Computed values

[ωB97X-D3(BJ)] the product complex of the gas-phase abstraction Ga(C2H5)3 + O → Ga(CH3CH)(C2H5)2 + OH, triplet: d(C–H) for the bond broken by the reaction = 3.95 Å, C-H MBO (bond broken on reaction) = 0.00, O-H internuclear distance for the bond formed in going from reactants to products = 0.96 Å, Mayer bond order for the oxygen–hydrogen bond established in the course of the reaction = 0.95